First-principles data

ZrHf$_{4}$Se$_{10}$, sheet | r2SCAN (remark: doubtful: the result may have an error that comes from the set-up or the analysis) | conduction-band effective mass 0.38 m0
C$_{2}$H$_{2}$Cl$_{4}$ in P2$_{1}$/c, monoclinic | r2SCAN+D3(BJ) (remark: doubtful) | conduction-band effective mass 6.57 m0